First-principles data

SnGeSe₂ in #26 by r2SCAN+rVV10 and r2SCAN → single-crystal elastic constant C44 21.7 GPa, single-crystal elastic constant C55 18.3 GPa, single-crystal elastic constant C66 36.1 GPa
BaAg₂SiSeS₃ in #1 by r2SCAN with spin–orbit coupling → intrinsic electrical conductivity in the most conductive direction divided by the relaxation time at 600 K 2.2e-05 ×10¹⁸ per Ω m s, intrinsic electrical conductivity in the most conductive direction divided by the relaxation time at 900 K 0.0021 ×10¹⁸ per Ω m s, second-highest principal conductivity over scattering time at 600 K without doping 1.8e-05 ×10¹⁸ per Ω m s, second-highest principal conductivity over scattering time at 900 K without doping 0.0017 ×10¹⁸ per Ω m s, undoped electrical conductivity normalised by relaxation time τ (third principal axis, 600 K) 1.1e-05 ×10¹⁸ per Ω m s, undoped electrical conductivity normalised by relaxation time τ (third principal axis, 900 K) 0.0011 ×10¹⁸ per Ω m s